First-principles data

HSE12s run on WSSe [Pmma], sheet, 2 layers finished: ionization potential (IP) = 5.52 eV